Computed values

| Crystal | Case | Theory | Remark | Result |
|---|---|---|---|---|
| bare TiN(100) | reaction SiPh(OMe)3 → C9H13O3Si* + H* (by C-H scission, with the H going to the surface's N; SiPh(OMe)3 = trimethoxy(phenyl)silane), 1.16 nm² cell | r2SCAN+rVV10 | not checked against measurements | reaction energy to the adsorbed products, relative to the separated reactants -1.34 eV |
| clean (0001) facet of Ru | reaction [C6H17N2Si]* + Hf(MeCp)2Me(OMe) → Me* + [C6H17N2Si]Hf(MeCp)2(OMe)* (Hf(MeCp)2Me(OMe) = methoxo(methyl)bis(methylcyclopentadienyl)hafnium) at a full inhibitor layer of bis(dimethylamino)dimethylsilane (bound by SiMe2(NMe2)2 → SiC6H17N2* + ½ H2; 1.9 per nm²), simulation cell cross-section 1.57 nm² | r2SCAN+rVV10 | not checked against measurements | reaction energy to the adsorbed products, relative to the separated reactants 0.40 eV |
| amorphous Si₃N₄ with surface densities of 4.3 NH₂ and 4.3 NH per nm² | reaction NH2* + benzaldehyde → N=C7H6* + H2O, simulation cell cross-section 1.16 nm² | ωB97M-V//r2SCAN+rVV10 | not checked against measurements; its edge-sharing tetrahedra may be unusually reactive; one patch of a glass that a learned potential made; the slab has a lower form | reaction energy to the adsorbed products, relative to the separated reactants -0.77 eV; reaction energy between isolated reactants and isolated products -0.18 eV; reaction energy for desorption of the gaseous product 0.59 eV |
| surface reaction cyclo[CH(O)CH₂CH₂CHCHCH₂CH₂CH](ads) → cod(ads) + O(ads) on Rh(111) | cod: 1,5-cyclooctadiene | rev-vdW-DF2 | not checked against measurements | ΔE of reaction with adsorbates at infinite separation -0.59 eV |